Calculated properties

We ran r2SCAN+rVV10 on the etch step (*Ge)SiF3 + F(g) → *Ge• + SiF4(g) (F• breaking the last Si-Ge back bond, from the Si side; once the site has reacted with 2 F2; Ge in place of two of the site's Si neighbours) on Si(100)-(2×1):F with one F on each dimer atom (1.18 nm² surface cell) (remark: this method missed its lab check on barriers; no saddle was found; other bonds change too; semilocal DFT tends to lower or remove radicals' barriers) and found that its largest cumulative energy rise from any state to a later one on the reaction and desorption pathway is 0.52 eV.